Formula  Symmetry  Theory  Result
BiCuSeTe  R-3m  DFT (r2SCAN)  electron effective mass 0.10 m_e
ZnYScAl  F-43m  OFR2  density of states within about 0.2 eV of the Fermi level 0.586 states/eV per atom; mean Fermi velocity 3.688 10⁵ m/s